First-principles data

compound	symmetry	case	theory	remark	result
SrBi2O6	P-31m	-	vdW-DF-cx	-	lowest ω_opt(Γ) (< 0 if imaginary) 69.31 cm-1
CsKAgAs	Ama2, No. 40	-	SevenNet-0 (machine-learned potential)	-	atomic volume 35.4 Å³ per atom
CuAgZnGeS4	I-4, No. 82	-	HSE06	-	atomic volume 20.3 Å³ per atom
ZnSiSbAs	I2_12_12_1, No. 24	-	LDA	-	ΔEf -0.03 eV/atom
Hg2AgInSe4	I-42m	-	r2SCAN	-	lowest ω_opt(Γ) (< 0 if imaginary) 20.32 cm-1
Hf2ZrSe4Te2	P3m1, No. 156	-	HSE06	doubtful: it includes the strain energy of another functional's geometry	ΔEf -1.35 eV/atom
Ga2Al4P3Bi3	P-4m2, No. 115	-	r2SCAN	-	ρ 5.212 g/cm³; mean nearest-neighbour (NN) spacing 2.502 Å; lattice parameter along the a axis 4.161 Å; cell length c 17.80 Å; mean Bi-site bond distance (CN = 4) 2.676 Å
GaAlB2As4	Amm2	-	PBEsol	-	calculated bandgap energy 0.56 eV
ZnBi2Te	R3m	-	rev-vdW-DF2	-	atomic volume 33.8 Å³ per atom
Ba3MgTe4	Pm-3m, No. 221	-	PET-OMAD-S (machine-learned potential)	doubtful: the cell and its end members may not have kept one structure	ΔH_mix relative to BaTe (Fm-3m) and MgTe (Fm-3m) 136.0 meV/atom
YMoSn	P4/nmm, No. 129	-	LDA	doubtful: it includes the strain energy of another functional's geometry	ΔEf -0.26 eV/atom
RbHgInF6	P312, No. 149	-	N12	doubtful	hole eff. mass (directional harmonic avg.) 8.198 mₑ
HfZrTiSe6	P312	at 1.5 GPa	BEEF-vdW	-	atomic volume 24.3 Å³ per atom
CoAg5	Cmmm, No. 65	-	r2SCAN	not the ground state	ΔEf 0.18 eV/atom
ZrTaSi	I4/mmm, No. 139	-	GAM	-	D(E) averaged from about 0.4 eV below to about 0.4 eV above EF 0.472 states/eV per atom
LaHBrI	R3m, No. 160	-	r2SCAN+D3(BJ)	-	atomic volume 27.8 Å³ per atom